trigonal Ir2BaP2 (P3221) by r²SCAN → hole effective mass in the ab plane 0.69 m_e, c-axis hole effective mass 0.25 m_e